Simulation summary

With HSE06 ΔSCF on r2SCAN+rVV10 geometries, we obtain for a surface Hf atom (bonded to 3 O and 3 F, and to O of the adsorbate; 2.6 Å below the adsorbate-free surface's top heavy atom) beside intact adsorbed HCOOH on a-HfO₂ (6.7 F/nm²) (surface concentration Γ = 0.84 nm⁻²) (remark: its lab check passed, but had no case like this; one small patch, and a learned potential made the glass; the surface is metastable, as it has a lower form; at best metastable, as a reacted form is lower; a bond of the surface opens; less sure for a transition metal in a compound) a Hf 4f7/2 chemical shift referenced to the substrate's own Hf 4f7/2 line of 0.68 eV.